Simulation summary

NiAs-type ScTe (space group P63/mmc), +2% biaxial strain in the (0001) plane by LDA (remark: doubtful) => average electron speed at the Fermi level 3.374 10⁵ m/s
L12 Pd$_3$Au, +2% biaxial strain in the (110) plane by PW91 (remark: doubtful) => average electron speed at the Fermi level 2.470 10⁵ m/s